Simulation summary

Calculations on Ni$_2$FeMn [Pmmm] with revPBE yield a mean density of states in a window of roughly ±0.4 eV centred on E$_F$ of 0.902 states/eV per atom and a maximum spin magnetic moment on a single atom of 2.883 μ_B. With DFT-PBEsol, we obtain for NbMn$_2$TiO$_8$ [Cmmm] (with the lattice vectors of TiV$_2$NbO$_8$) a mean density of states in a window of roughly ±0.4 eV centred on E$_F$ of 0.399 states/eV per atom and a spin polarization around the Fermi energy of -21.18 %. With r2SCAN+SOC, we obtain for A7 antimony (remark: doubtful) a mean density of states in a window of roughly ±0.4 eV centred on E$_F$ of 0.147 states/eV per atom. With PW91, we obtain for TiV3O8 [Immm] a mean density of states in a window of roughly ±0.4 eV centred on E$_F$ of 0.514 states/eV per atom, a spin polarization around the Fermi energy of 80.83 % and a maximum spin magnetic moment on a single atom of 0.987 μ_B.